Simulation summary

HSE06 predicts that HfPdAg (I4mm) (uniaxial [110] strain of -0.5%) has a computed band gap Eg of 0.00 eV.

HSE06 predicts that TlYbF3 (Pm-3m) has an onset energy of strong light absorption (abs. coeff. 10/μm) of 5.814 eV, an optical reflectance for 589 nm light of 6.162 %, a RI at 589 nm of 1.660, an extinction coefficient at 589 nm of 0.000, a RI at 193 nm of 2.160 and an extinction coefficient at 193 nm of 0.345.

PBEsol predicts that ScHfAu4 (C2/m) has a ΔHf of -0.77 eV atom⁻¹.

HSE06 gives PbGe4SiN8 (I-4) a computed min. direct gap of 2.823 eV.